At the r2SCAN level, tetragonal MnCoNi6 (space group P4/mmm) shows a mean atomic volume of 10.9 Å³ per atom.